Simulation summary

A sheet of In2SSe2 (C2/m) (2 layers) was studied in r2SCAN+rVV10, where its electron affinity χ equals 4.6 eV. In the lab, Cs2O (R-3m) shows an electron affinity of 0.6 eV. Within DFT (LDA), anti-CdCl2-type Cs2O (11-20) (10.3 Å film) is found to have an electron affinity χ of 1.8 eV.